First-principles data

We ran MACE-MPA-0 (machine-learned potential) on Co4Ni3Cu (P2/m) and found that its shear modulus (Hill average) is 102.5 GPa, its Young's modulus (Hill average) is 263.8 GPa, its Poisson's ratio (Hill average) is 0.287, its longitudinal speed of sound in a polycrystal is 6.206 km/s, its transverse speed of sound in a polycrystal is 3.390 km/s and its elastic Debye temperature is 505.1 K.